Calculated properties

AgBiCl4 in C2/m was studied in SevenNet-l3i5+D3(BJ) (machine-learned potential), where its formation energy from the elements equals -0.87 eV atom⁻¹.